Crystal	Symmetry	Theory	Remark	Lowest zone-center optical phonon frequency (negative if imaginary) [cm^-1]
ScAlSb2	P3m1, no. 156	DFT (LDA)	-	30.25
Mg5S2Se2Te	Imm2	SevenNet-l3i5 (machine-learned potential)	-	50.87
Sn2PF	Pmn21, no. 31	optB88-vdW	doubtful	17.60
GeSi2	Imm2, no. 44	DFT (r2SCAN)	-	109.8